Simulation summary

[r²SCAN + Kubo-Greenwood on PBEsol geometries] Ti₅₄Al₃₆C₁₀ in the amorphous state, melt-quenched, atoms at rest (remark: this method missed its lab check on glasses; some light atoms bonded to each other; a learned potential made the glass): zero-temperature resistivity = 211 uOhm cm
[r²SCAN on r²SCAN+rVV10 geometries] amorphous Si3N4 with 4.3 NH2 and 4.3 NH per nm², intact adsorbed hexafluoroacetylacetone (enol), coverage 0.86 per nm² (remark: one small patch, and a learned potential made the glass; the surface is metastable, as it has a lower form; at best metastable, as a reacted form is lower): adsorbate-induced vacuum level shift relative to the adsorbate-free surface = 0.37 eV
[LAK on r²SCAN geometries] amorphous ternary oxide containing indium and gallium in a mole ratio of 3 to 1, O atom (bonded to 3 In; 1.97 Å from the defect) at interstitial H (charge +1; as a hydroxyl; nearest metals In at 2.4 Å, In at 2.6 Å, In at 2.6 Å, In at 2.8 Å and In at 2.9 Å) (remark: such values missed their lab check; a learned potential made the glass): ¹⁷O quadrupole coupling C_Q (eQV_zz/h) = 4.92 MHz
[PBEsol on r²SCAN+rVV10 geometries] slab of hexagonal wurtzite AlN(0001) in contact on both sides with the (0001) surface of short-circuited ruthenium electrodes, 8 cation planes thick, hcp Ru strained to fit the film, abrupt single-domain model, with 1 N added for each outermost cation at its top interface, polarized toward the top interface (remark: not checked against measurements): out-of-plane internal field E_int in the film (positive if parallel to the polarization) = 0.6 MV/cm
[PBEsol on HSE06 geometries] m-zirconium oxide, La_{Zr}–Sc_{Zr} complex, charge -1, spin 1/2, about C1 symmetry, nucleus: Sc with 7 O at 2.03 to 2.66 Å, part of the defect, 2.04 Å from the atom with the most spin (remark: this charge is never the stable one): site spin magnetisation (Voronoi-cell integration) = -0.008 electrons
[r2SCAN] ordered Hf₀.₅Zr₀.₅O₂ [Pc], point defect S_{O}, on the O site with 2 Hf + 1 Zr neighbours at a mean 2.11 Å, net spin 0 μB at charge +2 and 1 μB at charge +1, in a metastable form at charge +1 (remark: one charge is never the lowest (negative U); the carrier changes its orbital on the way; one vibration describes it poorly; such barriers missed their lab check, and real ones can be far lower): nonradiative electron capture barrier in the Marcus approximation, charge state +2 before capture = 0.05 eV
[transition-state theory on rev-vdW-DF2//r²SCAN+rVV10] (001) SnF₄, ligand transfer F* + TiCl4 → Cl* + TiFCl3, which hands Cl to a top Sn atom (originally bonded to 6 F; already with 1 Cl in place of as many F), 1.65 nm² cell (remark: r2SCAN+rVV10 missed its lab check on barriers; a lower path may exist; the products lie above the transition state; the saddle may be that of another motion): log10 of the rate per empty site in s⁻¹ for gas-phase reactant at 1 Torr crossing the barrier at 150 °C = -3.1, log10 of the rate per empty site in s⁻¹ for gas-phase reactant at 1 Torr crossing the barrier at 250 °C = -2.6, log10 of the rate per empty site in s⁻¹ for gas-phase reactant at 1 Torr crossing the barrier at 350 °C = -2.3, log10 k (k in s⁻¹) at 150 °C, starting from the adsorbed state = 6.3, log10 k (k in s⁻¹) at 250 °C, starting from the adsorbed state = 7.1, log10 k (k in s⁻¹) at 350 °C, starting from the adsorbed state = 7.7
[HSE06] gallium on the silicon site near the interface of a-SiO₂ on a-InGaZnO₄, 5.7 Å into the amorphous SiO2 from interface 1, at a site bonded to 4 O (remark: one site in one model): total spin magnetization in charge state -1 = 0.00 μB, shortest bond distance from the Ga atom, to a neighbouring O, charge state -1 = 1.787 angstrom, q_IAO(Ga), charge state -1 = 1.21 e
[r²SCAN+rVV10//rev-vdW-DF2] Br atom transfer from adsorbed SiBrI to the Si-terminated Mo₅Si₃(110) surface, leaving SiI* (remark: not checked against measurements): surface reaction energy ΔE, each adsorbate in its own cell = -0.55 eV
[r²SCAN+rVV10] amorphous phase of GeSe, reaction Ge-Se + CH3OH → Ge-OCH3 + H-Se of one molecule with one Ge-Se bond, at one 2.42 Å bond picked as typical, with the attacked Ge bonded to 3 Se and 1 Ge, and the leaving Se to 2 Ge at an angle of 93° to the bond, before the molecule comes (remark: a learned potential made the glass): q_Bader(attacked Ge) = 0.64 e, Bader effective charge of the departing Se atom = -0.57 e
[LAK on r²SCAN geometries] amorphous ternary oxide containing indium and gallium in a mole ratio of 1 to 2, O atom (bonded to 3 In and 1 Ga; to 2 In and 1 Ga without the defect; 2.75 Å from the defect) at interstitial H (charge -1; as H on metal; nearest metals Ga at 1.7 Å, In at 1.9 Å, Ga at 3.0 Å, Ga at 3.3 Å and In at 3.3 Å) (remark: such values missed their lab check; a learned potential made the glass; usually not the lowest form at this charge; the sign means little, as η is near 1): ¹⁷O quadrupole coupling C_Q (eQV_zz/h) = 4.84 MHz
[r2SCAN] a-In–Ga–Zn–O with cation ratio In:Ga:Zn = 3:1:1, 12 O atoms (those within 4 Å of the defect) at an O vacancy (charge 0; the missing O was bonded to 4 In; nearest metals In at 1.8 Å, In at 2.1 Å, In at 2.4 Å, In at 2.6 Å and In at 3.8 Å) (remark: not checked against measurements; a learned potential made the glass): mean O 1s binding energy shift in the initial-state approximation, relative to the same atoms without the defect = 0.07 eV
[PBEsol on rescaled r²SCAN geometries] Nb3Al [Pm-3n], free-standing 0.64 nm thick (110) film, 7 atomic layers, both faces Nb-terminated and cut 0.92 Å above the next Al layer, 300 K, current along [1-10] (remark: not checked against measurements): ballistic conductance normalised to width = 4.07 G₀/nm, ballistic conductance per unit cross-sectional area = 0.494 ×10¹⁵ S/m², ballistic G/A as a fraction of the bulk value = 0.497, conductivity relative to bulk at the same constant relaxation time = 0.522
[rev-vdW-DF2] atomic H adsorbed on Al-terminated γ-TiAl(110) precovered with 15.3 Al per nm², 1.37 nm² cell: smallest bond length between H of the adsorbate and Al of the surface = 1.60 angstrom
[r²SCAN+rVV10] clean Ir(111) surface, C atom (bonded to 3 H and C; one of 4 alike) of intact adsorbed Zr(NEtMe)4, coverage 0.63 per nm²: interatomic distance between bonded C and H atoms = 1.09 angstrom, d(C–C) = 1.52 angstrom, height along the surface normal, measured from the adsorbate-free slab's topmost heavy atom = 4.3 angstrom
[PBE0-D3(BJ)/SMD//B3LYP-D4] aqueous Ti-O scission with H₃PO₄ as the etching species (Ti(OH)₃-OTi(OH)₃ cluster for TiO₂), 2 further explicit waters, etchant at 1 mol/L, an alternative to the lowest path found, a path on which the metal first binds the new group (remark: this method missed its lab check; the metal has fewer neighbors than in many solids, so may react far more easily than its film; the metal may hold too few waters; ωB97M-V's barriers on metals are below measured ones; forms with a further bridge, which can be much lower, were left out): Gibbs free energy barrier at 25 °C (largest rise from the reactants or any preceding minimum) = 59.6 kJ/mol